complex of one oxygen vacancy and 2 fluorine atoms near the a-SiO2/a-InGaZnO4 interface, 0.3 angstroms inside the SiO2 (amorphous) from interface 1; DFT-HSE06 (remark: one site in one model; shallow levels aren't counted); stable defect charge at EF − EV = 0, with EV that of a-InGaZnO4 2 e; stable charge state with the Fermi level at the conduction band minimum of a-InGaZnO4 0.00 e